formula & case & functional & remark & result \\
\hline
O vacancy with added H near the amorphous HfO$_2$/amorphous InGaZn$_4$O$_7$ interface & within non-crystalline InGaZn$_4$O$_7$, 0.9 Å from interface no. 2 & TASK & one site in one model; one charge is only metastable; the glass itself may hold the carrier; the passivant doesn't stay bonded at the defect; a nearby site is lower; a lower state of another sort isn't counted; includes a wider rearrangement of the stack; its depth differs with its charge; the same calculation in HSE06 missed its lab check & +3/+2 CTL referenced to the VBM of amorphous InGaZn$_4$O$_7$ -0.84 eV \\
hydrogen interstitial near the heterointerface of an amorphous Al$_2$O$_3$ film on amorphous InGaZn$_4$O$_7$ & host a-InGaZn$_4$O$_7$, depth from interface 2: 4.4 Å, bonded neighbors: 1 O at q = +1, 1 In and 1 Zn at q = -1 & HSE06 & one site in one model; one charge is only metastable; the glass itself may hold the carrier; its depth differs with its charge; this method missed its lab check & +1/-1 CTL referenced to the VBM of amorphous InGaZn$_4$O$_7$ 3.11 eV; conduction band minimum of amorphous InGaZn$_4$O$_7$ minus the (+1/-1) charge transition level -0.64 eV; +1/-1 CTL referenced to the VBM of amorphous Al$_2$O$_3$ 3.34 eV; conduction band minimum of amorphous Al$_2$O$_3$ minus the (+1/-1) charge transition level 2.10 eV \\